Calculated properties

1. wurtzite aluminium nitride, B-for-Al substitution (B_Al), 1 × 10²⁰ neutral defects per cubic centimeter: PBEsol (partly with r2SCAN force constants) + T-matrix and Boltzmann transport (remark: the same calculation in r2SCAN missed its lab check) average rate of phonon scattering by defects at 2 THz 0.093 ns⁻¹, average rate of phonon scattering by defects at 3 THz 0.55 ns⁻¹, average rate of phonon scattering by defects at 4 THz 2.0 ns⁻¹, average rate of phonon scattering by defects at 6 THz 13 ns⁻¹, average rate of phonon scattering by defects at 8 THz 61 ns⁻¹, average rate of phonon scattering by defects at 12 THz 120 ns⁻¹
2. corundum (aluminium oxide), As-for-Al substitution (As_Al), charge state +2, free-carrier scattering neglected, defect concentration 1 × 10²⁰ cm⁻³: HSE06 (partly with r2SCAN force constants) + T-matrix and Boltzmann transport (remark: the same calculation in r2SCAN missed its lab check on dopants that give free carriers; the defect's scattering is probably a little low) average rate of phonon scattering by defects at 2 THz 0.38 ns⁻¹, average rate of phonon scattering by defects at 3 THz 2.4 ns⁻¹, average rate of phonon scattering by defects at 4 THz 11 ns⁻¹, average rate of phonon scattering by defects at 6 THz 150 ns⁻¹, average rate of phonon scattering by defects at 8 THz 120 ns⁻¹, average rate of phonon scattering by defects at 12 THz 130 ns⁻¹
3. zinc-blende InP in F-43m, Ge on P's site, charge -1, no free-carrier scattering, 1e20 defects/cm³: HSE06 (partly with r2SCAN force constants) + T-matrix and Boltzmann transport (remark: the same calculation in r2SCAN missed its lab check on dopants that give free carriers; the defect's scattering is probably a little low) average rate of phonon scattering by defects at 0.5 THz 0.012 ns⁻¹, average rate of phonon scattering by defects at 1 THz 0.32 ns⁻¹, average rate of phonon scattering by defects at 1.5 THz 6.9 ns⁻¹, average rate of phonon scattering by defects at 2 THz 42 ns⁻¹, average rate of phonon scattering by defects at 3 THz 30 ns⁻¹
4. zinc-blende gallium monophosphide in F-43m, Cu-for-Ga substitution (Cu_Ga), charge state -2, free-carrier scattering neglected, defect concentration 1 × 10²⁰ cm⁻³: PBEsol (partly with r2SCAN force constants) + T-matrix and Boltzmann transport (remark: the same calculation in r2SCAN missed its lab check on dopants that give free carriers; the defect's scattering is probably a little low; the change in the bonds probably reaches beyond the atoms calculated) average rate of phonon scattering by defects at 0.5 THz 0.0036 ns⁻¹, average rate of phonon scattering by defects at 1 THz 0.061 ns⁻¹, average rate of phonon scattering by defects at 1.5 THz 0.40 ns⁻¹, average rate of phonon scattering by defects at 2 THz 2.0 ns⁻¹, average rate of phonon scattering by defects at 3 THz 15 ns⁻¹